DFT results

| compound | space group | case | method | first inflection of the O K edge with a whole hole [eV] | first peak of the O K edge with a whole hole [eV] | cross-section at the first peak of the O K edge with a whole hole [Mb] | tallest peak of the O K edge with a whole hole [eV] |
|---|---|---|---|---|---|---|---|
| NaFe5O8 | P4332 | element: O, hole: whole | r²SCAN, with a whole hole | 529.5 | 531.8 | 0.685 | 540.5 |